DFT results

## Ga3 In1 Se4 Te2 (Cm, no. 8)
r2SCAN meta-GGA results
volume per atom: 29.0 Å^3/atom

## Au1 Ca1 Ge2 Pd1 (I4̄m2, no. 119)
DFT (PBEsol) results
B0: 93 GPa

## zirconium nitride (ZrN) (P6₃/mmc, no. 194)
HSE06 hybrid DFT results
remark: doubtful: it includes the strain energy of another functional's geometry
heat of formation: -1.86 eV/atom
measured: ZrN (Fm-3m): formation enthalpy = -365.3 kJ/mol (298.15 K)

## La2 Mn2 O3 Te2 (Immm, no. 71)
r2SCAN meta-GGA results
lowest q = 0 optical phonon frequency ν_opt (minus sign if imaginary): 61.33 cm⁻¹

## Au1 Ni2 Zn3 (P4/mmm, no. 123), fixed Ni₂AuCu₃ cell
r2SCAN meta-GGA results
theoretical energy band gap: 0.00 eV

## Ag2 Al2 S1 Se2 Te1 (C2, no. 5)
PET-OMAD-S (machine-learned potential) results
VRH shear modulus G: 18.79 GPa
Young's modulus (Voigt–Reuss–Hill average): 50.78 GPa
maximum zone-centre phonon frequency ω_max of the modelled cell: 402.7 cm⁻¹
E_mix (ref. Ag₂Al₂STe₃ and Ag₂Al₂SSe₃, both C2): 5.038 meV atom⁻¹
VRH Poisson's ratio: 0.351
vL (polycrystal): 4.056 km s⁻¹

## BaSrO4 (Cmmm), -0.5% biaxial strain in the (100) plane
r2SCAN meta-GGA results
volume per atom: 15.3 Å^3/atom

## C3 V2 W2 (Imm2, no. 44)
DFT-LDA results
D(E) averaged from about 0.2 eV below to about 0.2 eV above EF: 0.571 states/eV per atom

## YRe2Ga2C (P4/mmm), on the lattice of YMn2Ga2C
vdW-DF-cx results
D(E) averaged from about 0.2 eV below to about 0.2 eV above EF: 0.438 states/eV per atom

## Hg1 Mg4 S1 Se4 (R3m, no. 160)
r2SCAN meta-GGA results
lowest q = 0 optical phonon frequency ν_opt (minus sign if imaginary): 22.23 cm⁻¹

## Co2 Ni1 Pt1 Zr8 (P422, no. 89)
r2SCAN meta-GGA results
density: 8.119 g/cm3
average nearest-neighbor distance: 2.715 Å
unit-cell parameter a: 6.446 Å
lattice constant c: 5.422 Å
mean distance between the platinum site and the 10 closest atoms: 2.784 Å

## La1 Pt1 Rh1 Y1 (Amm2, no. 38)
DFT (PBEsol) results
lowest q = 0 optical phonon frequency ν_opt (minus sign if imaginary): 75.25 cm⁻¹
λep: 0.303
conduction-electron mean free path at 300 K: 8.357 nm